{"compound": "CdHgMg2S4", "space_group": "I-42m", "method": "Boltzmann equation in r2SCAN", "share of the lattice thermal conductivity that is tunnelling between modes at 300 K by the Boltzmann equation in r2SCAN [%]": 3.00, "ratio of the best direction's lattice thermal conductivity to the worst's at 300 K by the Boltzmann equation in r2SCAN": 2.25, "lattice thermal conductivity in its worst direction at 300 K by the Boltzmann equation in r2SCAN [W/(m K)]": 2.11, "mean width of the phonons, as a share of their frequency, at 300 K by the Boltzmann equation in r2SCAN [%]": 2.30, "mean lattice thermal conductivity in r2SCAN at 300 K [W/(m K)]": 3.86}
{"compound": "CuGeAsTe", "space_group": "R3m", "method": "Boltzmann equation in r2SCAN", "share of the lattice thermal conductivity that is tunnelling between modes at 300 K by the Boltzmann equation in r2SCAN [%]": 0.39, "mean width of the phonons, as a share of their frequency, at 300 K by the Boltzmann equation in r2SCAN [%]": 0.84}
{"compound": "AsS2", "space_group": "P21", "method": "Boltzmann equation in r2SCAN+rVV10", "share of the lattice thermal conductivity that is tunnelling between modes at 300 K by the Boltzmann equation in r2SCAN [%]": 6.00, "ratio of the best direction's lattice thermal conductivity to the worst's at 300 K by the Boltzmann equation in r2SCAN": 1.96, "lattice thermal conductivity in its worst direction at 300 K by the Boltzmann equation in r2SCAN [W/(m K)]": 1.21, "mean width of the phonons, as a share of their frequency, at 300 K by the Boltzmann equation in r2SCAN [%]": 1.60, "mean lattice thermal conductivity at 300 K by the Boltzmann equation in r2SCAN [W/(m K)]": 1.69}
{"compound": "InAlO2", "space_group": "R-3m", "method": "Boltzmann equation in r2SCAN", "share of the lattice thermal conductivity that is tunnelling between modes at 300 K by the Boltzmann equation in r2SCAN [%]": 0.43, "mean width of the phonons, as a share of their frequency, at 300 K by the Boltzmann equation in r2SCAN [%]": 0.98}
{"compound": "SrY2Se4", "space_group": "Pnma", "method": "Boltzmann equation in r2SCAN+rVV10", "share of the lattice thermal conductivity that is tunnelling between modes at 300 K by the Boltzmann equation in r2SCAN [%]": 12.13, "ratio of the lattice thermal conductivity in r2SCAN with dispersion forces at 300 K in the best direction to that in the worst": 2.71, "lattice thermal conductivity in r2SCAN with dispersion forces at 300 K in the worst direction [W/(m K)]": 1.24, "mean width of the phonons, as a share of their frequency, in r2SCAN with dispersion forces at 300 K [%]": 1.5, "mean lattice thermal conductivity at 300 K by the Boltzmann equation in r2SCAN [W/(m K)]": 2.11}
{"compound": "Hf2CN4", "space_group": "P-3m1", "method": "Boltzmann equation in r2SCAN", "share of the lattice thermal conductivity that is tunnelling between modes at 300 K by the Boltzmann equation in r2SCAN [%]": 5.75, "ratio of the best direction's lattice thermal conductivity to the worst's at 300 K by the Boltzmann equation in r2SCAN": 1.24, "lattice thermal conductivity in its worst direction at 300 K by the Boltzmann equation in r2SCAN [W/(m K)]": 3.11, "mean width of the phonons, as a share of their frequency, at 300 K by the Boltzmann equation in r2SCAN [%]": 3.62, "mean lattice thermal conductivity in r2SCAN at 300 K [W/(m K)]": 3.6}
{"compound": "stannite CdCu2SiTe4", "space_group": "I-42m", "method": "Boltzmann equation in r2SCAN+rVV10", "share of the lattice thermal conductivity that is tunnelling between modes at 300 K by the Boltzmann equation in r2SCAN [%]": 1.95, "ratio of the best direction's lattice thermal conductivity to the worst's at 300 K by the Boltzmann equation in r2SCAN": 1.27, "lattice thermal conductivity in its worst direction at 300 K by the Boltzmann equation in r2SCAN [W/(m K)]": 4.28, "mean width of the phonons, as a share of their frequency, in r2SCAN with dispersion forces at 300 K [%]": 1.6, "mean lattice thermal conductivity at 300 K by the Boltzmann equation in r2SCAN [W/(m K)]": 5.04}
{"compound": "14H-SiC", "space_group": "P3m1", "method": "Boltzmann equation in r2SCAN", "share of the lattice thermal conductivity that is tunnelling between modes at 300 K by the Boltzmann equation in r2SCAN [%]": 0.52, "mean width of the phonons, as a share of their frequency, at 300 K by the Boltzmann equation in r2SCAN [%]": 0.14, "mean lattice thermal conductivity at 300 K by the Boltzmann equation in r2SCAN [W/(m K)]": 339.12, "mean lattice thermal conductivity in r2SCAN at 300 K in grains of 20 nm [W/(m K)]": 30.5, "experimental value": "SiC (hexagonal (4H/6H)): thermal conductivity = 500 W/(m K)"}
{"compound": "Al2Ti5CN2", "space_group": "R-3m", "method": "Boltzmann equation in r2SCAN", "share of the lattice thermal conductivity that is tunnelling between modes at 300 K by the Boltzmann equation in r2SCAN [%]": 0.83, "mean width of the phonons, as a share of their frequency, in r2SCAN at 300 K [%]": 0.5}
{"compound": "BeYKF6", "space_group": "P21/m", "method": "Boltzmann equation in r2SCAN", "share of the lattice thermal conductivity that is tunnelling between modes at 300 K by the Boltzmann equation in r2SCAN [%]": 40.35, "ratio of the best direction's lattice thermal conductivity to the worst's at 300 K by the Boltzmann equation in r2SCAN": 1.50, "lattice thermal conductivity in its worst direction at 300 K by the Boltzmann equation in r2SCAN [W/(m K)]": 1.01, "mean width of the phonons, as a share of their frequency, at 300 K by the Boltzmann equation in r2SCAN [%]": 7.15, "mean lattice thermal conductivity in r2SCAN at 300 K [W/(m K)]": 1.24}
{"compound": "MnCr2Se4", "space_group": "C2/m", "method": "Boltzmann equation in r2SCAN", "share of the lattice thermal conductivity that is tunnelling between modes at 300 K by the Boltzmann equation in r2SCAN [%]": 3.21, "mean width of the phonons, as a share of their frequency, at 300 K by the Boltzmann equation in r2SCAN [%]": 1.35}
{"compound": "GaZn2NaSe4", "space_group": "I-42m", "method": "Boltzmann equation in r2SCAN", "share of the lattice thermal conductivity that is tunnelling between modes at 300 K by the Boltzmann equation in r2SCAN [%]": 3.90, "ratio of the best direction's lattice thermal conductivity to the worst's at 300 K by the Boltzmann equation in r2SCAN": 1.11, "lattice thermal conductivity in its worst direction at 300 K by the Boltzmann equation in r2SCAN [W/(m K)]": 3.13, "mean width of the phonons, as a share of their frequency, at 300 K by the Boltzmann equation in r2SCAN [%]": 1.66, "mean lattice thermal conductivity in r2SCAN at 300 K [W/(m K)]": 3.4}
{"compound": "AlSiCN", "space_group": "P3m1", "method": "Boltzmann equation in r2SCAN", "share of the lattice thermal conductivity that is tunnelling between modes at 300 K by the Boltzmann equation in r2SCAN [%]": 0.02, "ratio of the best direction's lattice thermal conductivity to the worst's at 300 K by the Boltzmann equation in r2SCAN": 1.44, "lattice thermal conductivity in its worst direction at 300 K by the Boltzmann equation in r2SCAN [W/(m K)]": 231.84, "mean width of the phonons, as a share of their frequency, at 300 K by the Boltzmann equation in r2SCAN [%]": 0.19, "mean lattice thermal conductivity in r2SCAN at 300 K [W/(m K)]": 300.2}
{"compound": "hexagonal InGdO3", "method": "Boltzmann equation in r2SCAN", "share of the lattice thermal conductivity that is tunnelling between modes at 300 K by the Boltzmann equation in r2SCAN [%]": 4.44, "mean width of the phonons, as a share of their frequency, at 300 K by the Boltzmann equation in r2SCAN [%]": 1.93}
{"compound": "Al2CaSe4", "space_group": "Cccm", "method": "Boltzmann equation in r2SCAN+rVV10", "share of the lattice thermal conductivity that is tunnelling between modes at 300 K by the Boltzmann equation in r2SCAN [%]": 7.28, "ratio of the best direction's lattice thermal conductivity to the worst's at 300 K by the Boltzmann equation in r2SCAN": 2.63, "lattice thermal conductivity in its worst direction at 300 K by the Boltzmann equation in r2SCAN [W/(m K)]": 1.51, "mean width of the phonons, as a share of their frequency, at 300 K by the Boltzmann equation in r2SCAN [%]": 1.88, "mean lattice thermal conductivity in r2SCAN with dispersion forces at 300 K [W/(m K)]": 2.34}
{"compound": "NaCsTe", "space_group": "P4/nmm", "method": "Boltzmann equation in r2SCAN+rVV10", "share of the lattice thermal conductivity that is tunnelling between modes at 300 K by the Boltzmann equation in r2SCAN [%]": 4.00, "ratio of the best direction's lattice thermal conductivity to the worst's at 300 K by the Boltzmann equation in r2SCAN": 1.77, "lattice thermal conductivity in its worst direction at 300 K by the Boltzmann equation in r2SCAN [W/(m K)]": 0.85, "mean width of the phonons, as a share of their frequency, at 300 K by the Boltzmann equation in r2SCAN [%]": 2.40, "mean lattice thermal conductivity at 300 K by the Boltzmann equation in r2SCAN [W/(m K)]": 1.29}